Calculated properties

* threefold-coordinated C atom (Si_3≡C•) near the interface of SiO<sub>2</sub> on polar 4H-SiC faces, 0.8 Å into the 4H-SiC from interface 2, the C face, (000-1), of 4H-SiC against SiO2, total charge 0, reaction: C-H + HCl → C-Cl + H2: HSE06 hybrid DFT (remark: one path at one site in one model; not checked against measurements) energy barrier from the initial state to the transition state 6.47 eV, reverse barrier 3.97 eV, energy change of the reaction (products minus reactants) 2.50 eV